First-principles data

## Ca4Po3Te (Pm-3m)
DFT-LDA results
direction-averaged hole mass m$_h$ (harmonic mean): 0.215 m_e
G$_H$: 26.73 GPa
Young's modulus E in the Hill approximation: 65.78 GPa
maximum zone-centre vibrational frequency of the computational cell: 171.3 cm-1
mixing energy relative to CaPo and CaTe in the Fm-3m structure: 4.474 meV/atom
polycrystalline Poisson's ratio ν (Hill average): 0.231